DFT-HSE06 gives Al4C3 (space group C2/m) a median energy of the optical transitions of 6.883 eV.
DFT-PBEsol predicts that the (100) face of ordered GaAs0.5Sb0.5 (space group Pmn21) (film thickness 8.3 Å) has an electron affinity of 4.0 eV.
DFT-HSE06 predicts that a neutral P vacancy (site 2 of 6) in In6AlP6As (space group R3m) (42-atom cell) (remark: doubtful) has a net spin moment of the cell of 1 μB.
DFT-r2SCAN predicts that the (100) face of SrBaSi (space group Pnma) (film thickness 12.6 Å) has an electron affinity of 1.5 eV.
r²SCAN+rVV10 predicts that neutral Ag on the Ni site (Ag_Ni) (site 3 of 4) in In6AgAuNi4 (space group P2/m) (36-atom simulation cell, with respect to the elemental phases) has a formation energy of 0.6 eV.
MACE-MPA-0 (machine-learned potential) predicts that Bi incorporated on the Hg sublattice (Bi_Hg) (site 2 of 3) in ordered Hg0.6Zn0.4Se (space group Cm) (site fraction 1/9) has a substitution energy of 0.6 eV.
EAM (force field) gives PtAg2 (space group P-3m1) a volume of 16 Å³/atom.
PBEsol+SOC predicts that H incorporated on the O sublattice (H_O) in Ni2SiO4 spinel (12.5% H-doped) has a net spin moment of the cell of 6.984 μB, a largest spin moment on one atom of 1.572 μB and a largest orbital moment on one atom, in size of 0.152 μB.